Computed values

Q: What does r2SCAN meta-GGA give for an In atom (bonded to 5 O at 2.08 to 2.27 Å) in amorphous In-Ga-Zn oxide (In:Ga:Zn = 4:1:1) (defect-free, quenched sample 5) (remark: such values missed their lab check, which had only other elements; a learned potential made the glass)?
A: The ¹¹⁵In nuclear quadrupole coupling constant (C_Q) is -238 MHz and the asymmetry parameter of the nuclear quadrupole interaction is 0.65.

Task: estimate the r2SCAN meta-GGA result for an In atom (bonded to 6 O at 2.08 to 2.36 Å) in In-Zn-O in the amorphous phase (In:Zn at. ratio 1:5) (pristine, quenched model 5) (remark: such values missed their lab check, which had only other elements; a learned potential made the glass).
Answer: ¹¹⁵In nuclear quadrupole coupling constant (C_Q) 189 MHz and asymmetry parameter of the nuclear quadrupole interaction 0.16

Task: estimate the r2SCAN meta-GGA result for an In atom (bonded to 5 O at 2.08 to 2.20 Å) in amorphous oxide with a metal composition of In:Ga:Zn = 1:4:1 (pristine, quenched model 6) (remark: such values missed their lab check, which had only other elements; a learned potential made the glass; the sign means little, as η is near 1).
Answer: ¹¹⁵In nuclear quadrupole coupling constant (C_Q) -144 MHz and asymmetry parameter of the nuclear quadrupole interaction 0.98

Q: What does HSE06 on r²SCAN geometries give for an In atom (bonded to 6 O; 2.86 Å from the defect) at interstitial H (charge -1; as a hydroxyl; nearest metals In at 2.5 Å, In at 2.6 Å, In at 2.7 Å, In at 2.9 Å and In at 3.0 Å) in amorphous In2O3 (a-In2O3) (remark: such values missed their lab check, which had only other elements; a learned potential made the glass; it may ionize in a larger cell; metals trap two of the electrons, and in HSE06 such forms are almost never as stable as charge +1)?
A: The ¹¹⁵In nuclear quadrupole coupling constant (C_Q) is -367 MHz.

Task: estimate the r2SCAN meta-GGA result for an In atom (with a share of the trapped electrons; neighbours O at 2.08, 2.20, 2.24 and 2.25 Å; nearest metal Zn at 2.71 Å; 2.08 Å from the defect) at an O vacancy (charge 0; the missing O was bonded to 3 In and 1 Zn; nearest metals Zn at 1.6 Å, In at 2.1 Å, In at 2.3 Å, In at 2.8 Å and In at 2.9 Å) in amorphous oxide with a metal composition of In:Ga:Zn = 5:1:6 (remark: such values missed their lab check, which had only other elements; a learned potential made the glass).
Answer: ¹¹⁵In nuclear quadrupole coupling constant (C_Q) -239 MHz and asymmetry parameter of the nuclear quadrupole interaction 0.72

Q: What does r2SCAN meta-GGA give for an In atom (bonded to 6 O at 2.11 to 2.46 Å) in In-Ga-O in the amorphous phase (In:Ga at. ratio 1:5) (pristine, quenched model 6) (remark: such values missed their lab check, which had only other elements; a learned potential made the glass)?
A: The ¹¹⁵In nuclear quadrupole coupling constant (C_Q) is 180 MHz and the asymmetry parameter of the nuclear quadrupole interaction is 0.31.

Task: estimate the LAK on r²SCAN geometries result for an In atom (bonded to 5 O; 3.94 Å from the defect) at interstitial H (charge +1; as a hydroxyl; nearest metals In at 2.6 Å, In at 2.6 Å, In at 2.9 Å, In at 3.4 Å and In at 3.5 Å) in In-Zn-O in the amorphous phase (In:Zn at. ratio 2:1) (remark: such values missed their lab check, which had only other elements; a learned potential made the glass).
Answer: ¹¹⁵In nuclear quadrupole coupling constant (C_Q) -153 MHz

Q: What does HSE06 on r²SCAN geometries give for an In atom (with a share of the trapped electrons; neighbours O at 2.13, 2.19 and 2.40 Å; nearest metal In at 3.12 Å; 4.07 Å from the defect) at an O vacancy holding one H (charge -1; as H on metal; the missing O was bonded to 4 In; nearest metals In at 2.0 Å, In at 2.2 Å, In at 2.4 Å, In at 2.6 Å and Ga at 3.4 Å) in In-Ga-O in the amorphous phase (In:Ga at. ratio 2:1) (remark: such values missed their lab check, which had only other elements; a learned potential made the glass; it may ionize in a larger cell; metals trap two of the electrons, and in HSE06 such forms are almost never as stable as charge +1; includes a lasting rearrangement of the glass)?
A: The ¹¹⁵In nuclear quadrupole coupling constant (C_Q) is 272 MHz and the asymmetry parameter of the nuclear quadrupole interaction is 0.75.

Q: What does HSE06 on r²SCAN geometries give for an In atom (bonded to 5 O at 2.06 to 2.31 Å) in In-Zn-O in the amorphous phase (In:Zn at. ratio 1:2) (pristine, quenched model 5) (remark: such values missed their lab check, which had only other elements; a learned potential made the glass; the sign means little, as η is near 1)?
A: The ¹¹⁵In nuclear quadrupole coupling constant (C_Q) is 243 MHz.

Q: What does r2SCAN meta-GGA give for an In atom (bonded to 5 O; 3.73 Å from the defect) at an O vacancy with one H 3.1 Å away (charge -1; as H on metal; the missing O was bonded to 4 In; the metals nearest to the vacant site are In at 1.7 Å, In at 1.9 Å, In at 2.2 Å, In at 3.1 Å and In at 3.7 Å) in amorphous In-Ga-Zn oxide (In:Ga:Zn = 10:1:1) (remark: such values missed their lab check, which had only other elements; a learned potential made the glass; it may ionize in a larger cell; metals trap two of the electrons, and in HSE06 such forms are almost never as stable as charge +1)?
A: The ¹¹⁵In nuclear quadrupole coupling constant (C_Q) is -98 MHz and the asymmetry parameter of the nuclear quadrupole interaction is 0.61.

Task: estimate the r2SCAN meta-GGA result for an In atom (neighbours O at 2.07, 2.20, 2.25 and 2.36 Å; H at 1.76 Å; nearest metal In at 3.29 Å; 1.76 Å from the defect) at an O vacancy holding two H (charge 0; as two H on metals; the missing O was bonded to 3 In and 1 Zn; nearest metals In at 2.0 Å, Zn at 2.3 Å, In at 2.5 Å, In at 2.5 Å and Zn at 2.6 Å) in amorphous In-Ga-Zn oxide (In:Ga:Zn = 2:1:3) (remark: such values missed their lab check, which had only other elements; a learned potential made the glass).
Answer: ¹¹⁵In nuclear quadrupole coupling constant (C_Q) -459 MHz and asymmetry parameter of the nuclear quadrupole interaction 0.07

Task: estimate the r2SCAN meta-GGA result for an In atom (bonded to 5 O at 2.03 to 2.32 Å) (the lower in coupling of 2 such) in In-Ga-O in the amorphous phase (In:Ga at. ratio 1:1) (pristine, quenched model 7) (remark: such values missed their lab check, which had only other elements; a learned potential made the glass).
Answer: ¹¹⁵In nuclear quadrupole coupling constant (C_Q) -131 MHz and asymmetry parameter of the nuclear quadrupole interaction 0.23

Q: What does LAK on r²SCAN geometries give for an In atom (with a share of the trapped electrons; neighbours O at 2.07, 2.12, 2.17, 2.22 and 2.46 Å; nearest metal In at 2.82 Å; 2.6 Å from the defect) at an O vacancy (charge 0; the missing O was bonded to 2 In, 1 Ga and 1 Zn; nearest metals Ga at 2.2 Å, Zn at 2.2 Å, In at 2.3 Å, In at 2.6 Å and In at 3.0 Å) in amorphous oxide with a metal composition of In:Ga:Zn = 2:1:1 (remark: such values missed their lab check, which had only other elements; a learned potential made the glass; includes a lasting rearrangement of the glass)?
A: The ¹¹⁵In nuclear quadrupole coupling constant (C_Q) is 274 MHz and the asymmetry parameter of the nuclear quadrupole interaction is 0.83.

Q: What does HSE06 on r²SCAN geometries give for an In atom (bonded to 5 O at 2.10 to 2.30 Å) in amorphous In-Zn oxide (In:Zn = 1:1) (defect-free, quenched sample 7) (remark: such values missed their lab check, which had only other elements; a learned potential made the glass; the sign means little, as η is near 1)?
A: The ¹¹⁵In nuclear quadrupole coupling constant (C_Q) is 188 MHz.

Task: estimate the r2SCAN meta-GGA result for an In atom (bonded to 5 O; 3.56 Å from the defect) at interstitial H (charge -1; as a hydroxyl; nearest metals Zn at 2.2 Å, In at 2.4 Å, Zn at 2.4 Å, Zn at 2.7 Å and Zn at 3.0 Å) in amorphous oxide with a metal composition of In:Ga:Zn = 1:1:2 (remark: such values missed their lab check, which had only other elements; a learned potential made the glass; it may ionize in a larger cell; metals trap two of the electrons, and in HSE06 such forms are almost never as stable as charge +1).
Answer: ¹¹⁵In nuclear quadrupole coupling constant (C_Q) -170 MHz and asymmetry parameter of the nuclear quadrupole interaction 0.84

Task: estimate the HSE06 on r²SCAN geometries result for an In atom (bonded to 4 O; 3.32 Å from the defect) at interstitial H (charge +1; as a hydroxyl; nearest metals In at 2.6 Å, In at 2.8 Å, In at 2.9 Å, In at 2.9 Å and In at 3.1 Å) in In-Zn-O in the amorphous phase (In:Zn at. ratio 5:1) (remark: such values missed their lab check, which had only other elements; a learned potential made the glass).
Answer: ¹¹⁵In nuclear quadrupole coupling constant (C_Q) 193 MHz

Q: What does r2SCAN meta-GGA give for an In atom (bonded to 6 O at 2.08 to 2.48 Å) in In-Ga-O in the amorphous phase (In:Ga at. ratio 3:1) (pristine, quenched model 7) (remark: such values missed their lab check, which had only other elements; a learned potential made the glass)?
A: The ¹¹⁵In nuclear quadrupole coupling constant (C_Q) is 268 MHz and the asymmetry parameter of the nuclear quadrupole interaction is 0.88.

Q: What does HSE06 on r²SCAN geometries give for an In atom (bonded to 6 O at 2.09 to 2.36 Å) (the lower in coupling of 2 such) in amorphous In-Ga-Zn oxide (In:Ga:Zn = 3:2:1) (defect-free, quenched sample 5) (remark: such values missed their lab check, which had only other elements; a learned potential made the glass)?
A: The ¹¹⁵In nuclear quadrupole coupling constant (C_Q) is -260 MHz.

Q: What does r2SCAN meta-GGA give for an In atom (bonded to 6 O; to 5 O without the defect; 2.93 Å from the defect) at interstitial H (charge -1; as a hydroxyl; nearest metals Ga at 2.4 Å, Ga at 2.5 Å, In at 2.6 Å, Ga at 2.7 Å and In at 2.9 Å) in amorphous oxide with a metal composition of In:Ga:Zn = 2:3:1 (remark: such values missed their lab check, which had only other elements; a learned potential made the glass; it may ionize in a larger cell; metals trap two of the electrons, and in HSE06 such forms are almost never as stable as charge +1; the sign means little, as η is near 1)?
A: The ¹¹⁵In nuclear quadrupole coupling constant (C_Q) is 169 MHz and the asymmetry parameter of the nuclear quadrupole interaction is 0.97.

Task: estimate the LAK on r²SCAN geometries result for an In atom (bonded to 5 O and 1 H; to 5 O without the defect; 2.03 Å from the defect) at interstitial H (charge -1; as H on metal; nearest metals In at 1.8 Å, In at 2.0 Å, Zn at 2.4 Å, Zn at 2.7 Å and In at 3.2 Å) in amorphous oxide with a metal composition of In:Ga:Zn = 2:1:2 (remark: such values missed their lab check, which had only other elements; a learned potential made the glass; usually not the lowest form at this charge).
Answer: ¹¹⁵In nuclear quadrupole coupling constant (C_Q) -83 MHz

Q: What does r2SCAN meta-GGA give for an In atom (bonded to 5 O; 2.75 Å from the defect) at an O vacancy (charge +2; the missing O was bonded to 3 In and 1 Zn; nearest metals In at 2.2 Å, In at 2.4 Å, Zn at 2.7 Å, In at 2.7 Å and Zn at 2.9 Å) in amorphous oxide with a metal composition of In:Ga:Zn = 3:1:1 (remark: such values missed their lab check, which had only other elements; a learned potential made the glass)?
A: The ¹¹⁵In nuclear quadrupole coupling constant (C_Q) is -274 MHz and the asymmetry parameter of the nuclear quadrupole interaction is 0.50.

Q: What does r2SCAN meta-GGA give for an In atom (bonded to 6 O at 2.11 to 2.27 Å) in amorphous oxide with a metal composition of In:Ga:Zn = 5:1:3 (pristine, quenched model 6) (remark: such values missed their lab check, which had only other elements; a learned potential made the glass)?
A: The ¹¹⁵In nuclear quadrupole coupling constant (C_Q) is -170 MHz and the asymmetry parameter of the nuclear quadrupole interaction is 0.72.

Q: What does r2SCAN meta-GGA give for an In atom (bonded to 5 O; 2.20 Å from the defect) at an O vacancy (charge +2; the missing O was bonded to 1 In and 2 Zn; nearest metals Zn at 2.2 Å, In at 2.2 Å, Zn at 2.2 Å, Zn at 2.5 Å and Zn at 2.8 Å) in In-Zn-O in the amorphous phase (In:Zn at. ratio 1:3) (remark: such values missed their lab check, which had only other elements; a learned potential made the glass)?
A: The ¹¹⁵In nuclear quadrupole coupling constant (C_Q) is -220 MHz and the asymmetry parameter of the nuclear quadrupole interaction is 0.42.

Q: What does r2SCAN meta-GGA give for an In atom (bonded to 6 O at 2.05 to 2.32 Å) in amorphous oxide with a metal composition of In:Ga:Zn = 1:3:2 (pristine, quenched model 6) (remark: such values missed their lab check, which had only other elements; a learned potential made the glass)?
A: The ¹¹⁵In nuclear quadrupole coupling constant (C_Q) is 210 MHz and the asymmetry parameter of the nuclear quadrupole interaction is 0.78.